DFT results

Cr-segregated Mo(110)/3C-SiC(111) coincidence interface, Si-terminated, one solute atom per 0.84 nm², matched at 6:5 surface cells, rotated by 19.5°, SiC strained by 2.3% and 0.2% / RPBE (remark: not checked against measurements; an idealized interface, with no sites tried inside the SiC) / segregation energy at the preferred site with respect to the substitutional position in bulk Mo (negative = exothermic) 0.02 eV
Hf impurity at the bcc-Mo Σ11(332)[1-10] STGB, substituting on the most open Mo site, one solute atom per 0.93 nm² / r2SCAN (remark: this method missed its lab check) / E_seg vs. substitutional solute in bulk Mo (E_seg < 0: segregation favored) -0.61 eV